TiSn₄S₅Se₅, 2D form | HISS | ionisation energy 6.80 eV